Computed values

Crystal & Space group & Theory & V/N [Å³/atom] \\
\hline
TiIrCuZn & I-4m2 & r2SCAN & 14 \\